{"compound": "NbPtS₂Se₂", "space_group": "P2/m", "method": "PBE+D3(BJ)", "formation energy [eV per atom]": -0.55}
{"compound": "SnSSe", "space_group": "R3m", "system": "+1.6% uniaxial strain along [1-100]", "method": "LDA", "volume [Å³ per atom]": 24.1}
{"compound": "LaYCo₆Sn₄", "space_group": "P6/mmm", "method": "PBE", "formation energy [eV per atom]": -0.14}
{"compound": "MnPS3", "space_group": "C2/m", "system": "+2% biaxial strain in the (001) plane", "expt.": "unstrained MnPS3 (monoclinic, C2/m): band gap 3.0 eV", "method": "AM05", "calculated smallest direct gap [eV]": 1.145}
{"compound": "In₂Ga₂AlAs₅", "space_group": "R3m", "system": "+3.6% shear strain between [11-20] and [1-100]", "method": "PBEsol", "energy relative to the unstrained cell [meV/atom]": 3.623, "shear stress [GPa]": 1.305}
{"compound": "CrB-type VB", "space_group": "Cmcm", "system": "-0.75% biaxial strain in the (001) plane", "method": "SCAN", "density of states within about 0.2 eV of the Fermi level [states/eV per atom]": 0.279, "mean Fermi velocity [10⁵ m/s]": 4.059}
{"compound": "ε1-Cu₃Ge", "method": "r2SCAN+D3(BJ)", "remark": "doubtful: it includes the strain energy of another functional's geometry", "formation energy [eV per atom]": 0.00}
{"compound": "macedonite (PbTiO₃)", "system": "-2% biaxial strain in the (110) plane", "method": "GW (G0W0 from PBE)", "calculated band gap [eV]": 3.41}
{"compound": "In₂GaN₃", "space_group": "P3m1", "method": "MACE-MPA-0 (machine-learned potential)", "volume [Å³ per atom]": 14.7}
{"compound": "In₂O", "space_group": "Pn3̄m", "method": "PBE", "volume [Å³ per atom]": 23.2}
{"compound": "SrSn₂As₂", "space_group": "R3̄m", "system": "+0.8% biaxial strain in the (0001) plane", "method": "MACE-MPA-0 (machine-learned potential)", "remark": "without LO-TO splitting", "highest zone-center phonon [cm⁻¹]": 174}
{"compound": "GeSi₃C₄", "space_group": "P3m1", "system": "-1.5% biaxial strain in the (0001) plane, other dimensions held", "method": "HSE06@PBE", "calculated smallest direct gap [eV]": 4.390}